With B2GP-PLYP-D3(BJ)//ωB97X-D3(BJ), we obtain for the gas-phase dissociation SnCl4(SMe2) → SnCl4 + Me2S (remark: not checked against measurements) a D_0 of 0.56 eV.
Calculations on the gas-phase dissociation ZrCl4(SMe2) → ZrCl3(SMe2) + Cl with ωB97M-V//ωB97X-D3(BJ) (remark: not checked against measurements) yield a D_0 of 4.69 eV.
Calculations on the gas-phase dissociation Zr(O)H2 → Zr(O)H + H with ωB97M-V//ωB97X-D3(BJ) (remark: not checked against measurements) yield a D_0 of 3.04 eV.
Calculations on the gas-phase dissociation CH3CO → CH2=C=O + H (parent molecule: acetyl radical) with r2SCAN-D4//ωB97X-D3(BJ) (remark: not checked against measurements) yield a D_0 of 1.78 eV.
Calculations on the unimolecular decomposition of GeHI₂(g) to GeHI(g) and I(g) with PBE0-D3(BJ)//ωB97X-D3(BJ) (remark: not checked against measurements) yield a D_0 of 1.59 eV.
Calculations on the unimolecular decomposition of MoCl₃I(g) to MoCl₃(g) and I(g) with r2SCAN-D4//ωB97X-D3(BJ) (remark: not checked against measurements) yield a D_0 of 2.38 eV.
Calculations on the gas-phase dissociation SiCl3(acac) → SiCl2(acac) + Cl (acac: acetylacetonato) with ωB97M-V//ωB97X-D3(BJ) (remark: not checked against measurements) yield a D_0 of 2.94 eV.
With PBE0-D3(BJ)//ωB97X-D3(BJ), we obtain for the reaction HfCl₃(OH)(g) → HfCl₃(g) + OH(g) (remark: not checked against measurements) a D_0 of 5.63 eV.
With ωB97M-V//ωB97X-D3(BJ), we obtain for the gas-phase dissociation GaH2(NMe2) → GaH2 + NMe2 (remark: not checked against measurements) a D_0 of 3.40 eV.
With r2SCAN-D4//ωB97X-D3(BJ), we obtain for the gas-phase dissociation ZnEt2(thf) → ZnEt2 + THF (thf: tetrahydrofuran) (remark: not checked against measurements) a D_0 of 0.33 eV.
With ωB97M-V//ωB97X-D3(BJ), we obtain for the gas-phase dissociation InMe3(PMe3) → InMe2(PMe3) + CH3 (remark: not checked against measurements) a D_0 of 2.83 eV.
Calculations on the gas-phase dissociation SnH2I2 → SnH2I + I with B2GP-PLYP-D3(BJ)//ωB97X-D3(BJ) (remark: not checked against measurements) yield a D_0 of 2.68 eV.
Calculations on the unimolecular decomposition of RuBr₄(g) to RuBr₃(g) and Br(g) with ωB97M-V//ωB97X-D3(BJ) (remark: not checked against measurements) yield a D_0 of 1.88 eV.
Calculations on the gas-phase dissociation SiF3(StBu) → SiF3 + StBu with PBE0-D3(BJ)//ωB97X-D3(BJ) (remark: not checked against measurements) yield a D_0 of 3.95 eV.
With CCSD(T)//ωB97X-D3(BJ), we obtain for the gas-phase dissociation AlMe(NH2)2 → Al(NH2)2 + CH3 (remark: not checked against measurements) a D_0 of 3.63 eV.
Calculations on the gas-phase dissociation Mg(allyl)2 → Mg(allyl) + allyl with r2SCAN-D4//ωB97X-D3(BJ) (remark: not checked against measurements) yield a D_0 of 2.01 eV.
Calculations on the unimolecular decomposition of MoO₂Cl(NH₂)(g) to MoO₂(NH₂)(g) and Cl(g) with r2SCAN-D4//ωB97X-D3(BJ) (remark: not checked against measurements) yield a D_0 of 4.43 eV.
Calculations on the gas-phase dissociation Al(SiH3)Cl → Al(SiH3) + Cl with r2SCAN-D4//ωB97X-D3(BJ) (remark: not checked against measurements) yield a D_0 of 4.13 eV.
With PBE0-D3(BJ)//ωB97X-D3(BJ), we obtain for the unimolecular decomposition of SiFBrI₂(g) to SiFBrI(g) and I(g) (remark: not checked against measurements) a D_0 of 3.01 eV.
Calculations on the unimolecular decomposition of NFBr(g) to NF(g) and Br(g) with CCSD(T)//ωB97X-D3(BJ) (remark: not checked against measurements) yield a D_0 of 1.41 eV.
Calculations on the gas-phase dissociation GeMe3Cl → GeMe3 + Cl with B2GP-PLYP-D3(BJ)//ωB97X-D3(BJ) (remark: not checked against measurements) yield a D_0 of 4.47 eV.
With CCSD(T)//ωB97X-D3(BJ), we obtain for the gas-phase dissociation SiHFBrI → SiFBrI + H (remark: not checked against measurements) a D_0 of 3.83 eV.
Calculations on the gas-phase dissociation MoO2Cl2(NMe3) → MoO2Cl2 + NMe3 with r2SCAN-D4//ωB97X-D3(BJ) (remark: not checked against measurements) yield a D_0 of 0.85 eV.
Calculations on the reaction RuI₂(CO)(g) → RuI₂(g) + CO(g) with B2GP-PLYP-D3(BJ)//ωB97X-D3(BJ) (remark: not checked against measurements) yield a D_0 of 1.75 eV.
With B2GP-PLYP-D3(BJ)//ωB97X-D3(BJ), we obtain for the gas-phase dissociation RhCp(PH3) → RhCp + PH3 (remark: not checked against measurements; a ground state's spin is unsure) a D_0 of 1.69 eV.
With CCSD(T)//ωB97X-D3(BJ), we obtain for the unimolecular decomposition of HfFCl₃(g) to HfFCl₂(g) and Cl(g) (remark: not checked against measurements) a D_0 of 5.22 eV.
With r2SCAN-D4//ωB97X-D3(BJ), we obtain for the reaction Co(SiH₃)(CO)(g) → Co(SiH₃)(g) + CO(g) (remark: not checked against measurements) a D_0 of 1.72 eV.
Calculations on the gas-phase dissociation Ir(acac)(cod) → Ir(acac) + cod (acac: acetylacetonato, cod: 1,5-cyclooctadiene) with ωB97M-V//ωB97X-D3(BJ) (remark: not checked against measurements) yield a D_0 of 5.04 eV.
Calculations on the gas-phase dissociation Ta(NtBu)(NEt2)3 → Ta(NtBu)(NEt2)2 + NEt2 with PBE0-D3(BJ)//ωB97X-D3(BJ) (remark: not checked against measurements) yield a D_0 of 3.86 eV.
Calculations on the gas-phase dissociation SnF2(NH2) → SnF(NH2) + F with CCSD(T)//ωB97X-D3(BJ) (remark: not checked against measurements) yield a D_0 of 2.90 eV.
Calculations on the gas-phase dissociation Nb(NtBu) → Nb + NtBu with r2SCAN-D4//ωB97X-D3(BJ) (remark: not checked against measurements) yield a D_0 of 5.08 eV.
Calculations on the gas-phase dissociation Mo(NtBu)2Me → Mo(NtBu)2 + CH3 with PBE0-D3(BJ)//ωB97X-D3(BJ) (remark: not checked against measurements; a ground state's spin is unsure) yield a D_0 of 2.90 eV.